Calculated properties

Crystal; Space group; System; Method; Remark; Result
HF-modified Ge(100) (1.6 HF nm⁻² added to the bare p(2×2) buckled-dimer surface); -; recoil ejection of GeF from the surface, COM kick to GeF along the outward normal, E_recoil = 6.676 eV, 3 Ge-Ge bonds to slab, group's Ge at depth 1.68 Å from topmost atom, A_cell = 1.28 nm², T = 0 K, one run; r²SCAN molecular dynamics; -; "sphere-integrated magnetic moment on the GeF fragment after 145.3 fs 0.20 μB; sphere-integrated magnetic moment on the GeF fragment after 179.8 fs 0.28 μB; sphere-integrated magnetic moment on the GeF fragment after 220.3 fs 0.34 μB"
IrAl3; P6_3/mmc, no. 194; structure type Na3As, shear plane (11-20), shear direction [1-100], other σij = 0; RPBE; "the same calculation in r2SCAN missed its lab check; the crystal gives way abruptly"; theoretical shear strength at the first true-stress peak 5.49 GPa
HfO2; Pca2_1, no. 29; nitrogen on the oxygen site next to nitrogen on the oxygen site, charge +3, spin 1/2, on the O site with 3 Hf at a mean 2.10 Å and the O site with 4 Hf at a mean 2.18 Å, about C1 symmetry, nucleus: O with 3 Hf at 2.04 to 2.16 Å, 2.62 Å from the atom with the most spin; PBEsol on HSE06 geometries; the electron may be partly the host's own; "isotropic ¹⁷O hyperfine constant A_iso -9.06 MHz; ¹⁷O dipolar hyperfine coupling T (A∥ = a_iso + 2T) -4.59 MHz; ¹⁷O quadrupole coupling constant 0.76 MHz; Voronoi spin population of the atom 0.030 electrons"
sapphire (Al2O3); -; zinc on the aluminum site next to fluorine on the oxygen site, charge +1, spin 1/2, about C1 symmetry, nucleus: O with 3 Al at 1.88 to 1.89 Å and 1 Zn at 2.17 Å, 2.57 Å from the atom with the most spin; hybrid DFT (HSE06); -; "principal component of A(¹⁷O) with the smallest absolute value -1.00 MHz; intermediate-magnitude principal value of the ¹⁷O hyperfine tensor -1.36 MHz; ¹⁷O HFC principal value Aii (greatest in magnitude) -28.4 MHz; core contribution to the ¹⁷O Fermi contact term 7.38 MHz"
low-cristobalite SiO2(101) with 4.9 NH2 per square nanometre; -; etch step (*O)3Si(NH2) + HF(g) + H2O(g) → (*O)2SiF(NH2) + *OH + H2O(g) (HF breaking the Si-O back bond, with H2O as the proton's relay), in-plane cell area of 1.63 nm²; transition-state theory on r²SCAN+rVV10; "this method missed its lab check on barriers; a lower path may exist; the products lie above the transition state; the surface is metastable, as it has a lower form"; "decadic logarithm of the barrier-crossing rate constant in s⁻¹ from the adsorbed state at 25 °C -11.3; decadic logarithm of the barrier-crossing rate constant in s⁻¹ from the adsorbed state at 250 °C -1.5; decadic logarithm of the barrier-crossing rate constant in s⁻¹ from the adsorbed state at 600 °C 3.8"
baddeleyite (ZrO2); -; gallium on the zirconium site next to aluminum on the zirconium site, charge state -2; DFT (r2SCAN); -; "QTAIM charge of a single O atom 1.2 Å away from the defect centre -1.42 e; Bader charge of one O atom 2.1 Å from the defect center (lower value of the 2 types at that distance) -1.40 e; q_Bader(O) for one atom 2.1 Å from the defect center (higher of 2 distinct values at this distance) -1.29 e; QTAIM charge of a single O atom 2.4 Å away from the defect centre -1.29 e; QTAIM charge of a single O atom 2.7 Å away from the defect centre -1.34 e; average Bader charge of 2 O atoms 2.9 Å from the defect center -1.37 e"
hexagonal La2O3; P-3m1; Y on La's site next to Zr on La's site, charge 0, spin 1/2, about Cs symmetry, nucleus: La with 7 O at 2.38 to 2.68 Å, 4.0 Å from the atom with the most spin, mean of 2 alike; PBEsol on HSE06 geometries; this charge is never the stable one; Voronoi spin population of the atom 0.008 electrons
polar Pca2_1 Hf0.5Zr0.5O2(001) slab between two RuAl(110) electrodes held at the same potential; -; 8 ML (cation planes), ordered, CsCl-type RuAl strained in-plane to the film, sharp interfaces, single domain, cubic-fluorite reference for P, 1/2 extra O per terminal cation at the top interface, P away from the top interface; LDA on r²SCAN+rVV10 geometries; not checked against measurements; top-interface CBO shift from the stoichiometric-interface value 0.02 eV
adsorbed SiH3Cl on iPr-dad-precovered (0.6 nm⁻²) Ni/Si-terminated NiSi(111); -; 1.54 nm² cell, iPr-dad: 1,4-diisopropyl-1,4-diazabutadiene; optB88-vdW//rev-vdW-DF2; "the same calculation in rev-vdW-DF2 missed its lab check on clean surfaces; an adsorbed state may be short-lived"; adsorption energy E_ads (negative = bound) -0.46 eV
H-passivated Si0.5Ge0.5(100)-2×1 surface with one H atom per dimer atom; -; "band of the Si-H stretch of SiH bonded to Ge and two Si (mixed with the Si-H stretch of SiH bonded to two Ge and Si; Si-H stretch of SiH bonded to three Ge; one mode per cell), simulation cell of 1.2 nm²"; rev-vdW-DF2; one random arrangement of the alloy; average length of the stretching bonds 1.506 Å
elementary step SiI4* + * → SiI3* + I* on Mo5Si3(110) with Si termination; -; -; optB88-vdW//rev-vdW-DF2; not checked against measurements; reaction energy for separately adsorbed reactants and products -0.55 eV
thermal ALD of ScSi on Sc/Si-terminated ScSi(010) (axes c < a < b) from ScCp2Cl, then SiH2Cl2; -; doses: 10 Pa for 2 s then 100 Pa for 10 s, with 5 s purges; a mean-field microkinetic model on r²SCAN+rVV10//rev-vdW-DF2 (worse than guessing on published processes); "this model missed its lab check; the model has no silicide that is richer in Si; the model has no sink for the precursor's carbon, so any that stays limits growth; saturation is unsure, as dense layers rebuild the surface; no growth of ScSi, with solid SiC favoured; that may be false, as this functional puts deposition too far uphill"; net Sc gain per ALD cycle at a substrate temperature of 400 °C 0.00 atoms/nm²
diamond cubic Si; Fd-3m; Pt on Si's site next to interstitial Na, charge +1, atom: Na with 9 Si at 2.50 to 2.79 Å and 1 Pt at 2.68 Å, part of the defect; PBEsol ΔSCF on r²SCAN geometries; "such values missed their lab check, which had only other elements; the ground state's spin is unsure; one k-point can split like atoms by about 0.3 eV"; Na 1s binding energy minus that of interstitial sodium in charge state +1 -0.37 eV
V_O near the SiO2/relaxed Si0.25Ge0.75(001) interface; -; d = 1.5 Å from interface 1 into a-SiO2, local coordination 2 × Si; TASK; "one site in one model; one charge is only metastable; the same calculation in HSE06 missed its lab check"; trap energy ET − EV for the +1/0 transition, with respect to the Si0.25Ge0.75 valence band -2.40 eV
an O vacancy with added S near the interface of amorphous SiO2 on amorphous InGaZnO4; -; 1.3 Å into the amorphous InGaZnO4 from interface 1; DFT (r2SCAN); "one site in one model; the glass itself may hold the carrier; the passivant doesn't stay bonded at the defect; includes a wider rearrangement of the stack; an unsure charge correction; its depth differs with its charge; the same calculation in HSE06 missed its lab check"; Fermi level above the amorphous InGaZnO4 VBM at which charge states +6 and 0 have equal formation energy 1.11 eV
a-In-Ga-O (cation ratio In:Ga = 3:1); -; O atom (bonded to 2 In and 1 Ga at 1.83 to 2.17 Å), defect-free, melt-quenched sample 6; r²SCAN with semicore states; "such values missed their lab check; a learned potential made the glass"; ¹⁷O quadrupolar coupling constant C_Q 4.98 MHz
antiferrodistortive SrTiO3; -; chromium on the titanium site, charge +1, spin 1/2, about C1 symmetry, nucleus: Cr with 6 O at 1.75 to 2.11 Å, part of the defect and with the most spin; hybrid DFT (HSE06); "not checked against measurements; some of the distortion may be the host's own"; "⁵³Cr quadrupole coupling constant -3.33 MHz; nuclear quadrupole coupling asymmetry η 0.31"
clean GaAs(001) β2(2×4); -; reaction Zn(C2H5)2(g) → ZnC2H5* + C2H5* (dissociative adsorption) at the two atoms of one dimer (bare As and bare As), top-layer dimer, 2.55 nm² cell; r²SCAN+rVV10; this method missed its lab check on barriers; "Ea (relative to the adsorbed state) 1.27 eV; ΔETS with reactants at infinite separation as reference 0.55 eV; barrier for the reverse reaction 1.93 eV; energetic span δE, max(Ej − Ei) with state j after state i 1.27 eV"
InGaZnO4; -; lattice O atom given an initial recoil energy, layered, Ga/Zn-ordered structure, axes b < a < c, bonded to 3 In and 1 Zn, 182-atom cell at 0 K, kicked along [-0.12 -1 0.98], 48° from pointing at a bonded neighbour, on a line that passes 0.6 Å from the Ga atom 4.5 Å ahead, one trajectory after a recoil of 15.7 eV; r²SCAN molecular dynamics; may be off, as a trajectory didn't conserve energy well; "PKA displacement magnitude Δr(t = 314.39 fs) 3.33 Å; PKA displacement magnitude Δr(t = 468.13 fs) 3.52 Å"
C-type Sc2O3; -; barium on the scandium site, Wyckoff 8a site, 6-fold coordinated by O, mean neighbour distance 2.12 Å; DD-RSH-CAM; "the host's gap may be too wide; this method missed its lab check"; "(+1/+3) transition level above the valence band 0.81 eV; (+1/+3) transition level below the conduction band 6.47 eV; (-1/+1) transition level above the valence band 2.08 eV; (-1/+1) transition level below the conduction band 5.20 eV"
a-Ga-Zn-O (cation ratio Ga:Zn = 5:1); -; "Ga atom (neighbours O at 1.81, 1.83 and 1.85 Å; H at 1.67 Å; nearest metal Ga at 2.83 Å; 1.67 Å from the defect) at an O vacancy holding two H (charge +2; as one H on metal and a hydroxyl; the missing O was bonded to 3 Ga; nearest metals Ga at 1.8 Å, Ga at 1.8 Å, Ga at 2.5 Å, Ga at 3.3 Å and Ga at 3.4 Å)"; HSE06 on r²SCAN geometries; "such values missed their lab check; a learned potential made the glass"; "nuclear quadrupole coupling constant C_Q of ⁷¹Ga -16.3 MHz; asymmetry parameter of the nuclear quadrupole interaction 0.14"
Ir(111) (clean surface); -; ordered monolayer of the phosphonic acid C7H9O3P (R-PO(OH)2 → RPO3H* + ½ H2, R = benzyl), surface density 3.93 molecules per nm², 2 in each cell; rev-vdW-DF2; this kind of calculation missed its lab check; SAM thickness (uncoated surface's top atom to molecules' top atom, H atoms excluded) 7.3 Å
AlN(0001), with three F for every four top Al atoms; -; Cl atom (bonded to Si, and to Al of the surface) of intact adsorbed SiMe3Cl, coverage 1.00 per nm²; HSE06 ΔSCF on r²SCAN+rVV10 geometries; "its lab check passed, but had no case like this; the slab has an unscreened polarization field; the slab's own field lowers the top's lines by roughly 0.55 eV against the substrate's; at best metastable, as a reacted form is lower; a bond of the surface opens"; Cl 2p3/2 BE (vs. E_vac of the adsorbate-free surface, one-point calibration to experiment) 206.66 eV
the reaction Al(CH3)3* → Al(CH3)2* + CH3* on Ru(0001) precovered with 9.8 O per nm²; -; 1.02 nm² cell; optB88-vdW//rev-vdW-DF2; "the same calculation in rev-vdW-DF2 missed its lab check on clean surfaces' barriers; any barrier to entering the layer is left out; no saddle, as the path falls straight to the products; the top lies below the separated reactants or products"; maximum energy along the proposed reaction path, relative to the gas-phase reactant -1.60 eV